{"compound": "amorphous HfO2 with 6.7×10¹⁴ OH/cm²", "system": "reaction SiMe3(NEt2) → SiMe3* + NEt2* (with one of the surface's OH pulled off it and onto the Si, so that the unit has no bond to the surface; SiMe3(NEt2) = (diethylamino)trimethylsilane), in-plane cell area 1.19 nm²", "method": "r2SCAN+rVV10", "remark": "not checked against measurements; a product has no bond to the surface, and might desorb; one patch of a glass that a learned potential made", "reaction energy (from the separated reactants to the adsorbed products) [eV]": -0.62}